Formula  Space group  Case  Functional  Result
Zr9Pd11  I4/m  under 16 GPa  r2SCAN  density of electronic states g(E) within roughly 0.4 eV on either side of the Fermi level 0.759 states/eV per atom
RuGa2  P4/mmm  -  r2SCAN  density of electronic states g(E) within roughly 0.4 eV on either side of the Fermi level 0.362 states/eV per atom; Voigt–Reuss–Hill shear modulus 73.58 GPa; VRH Young's modulus 189.0 GPa; VRH Poisson's ratio 0.284; speed of sound (longitudinal, polycrystalline) 5.537 km/s; aggregate shear-wave velocity VS 3.040 km/s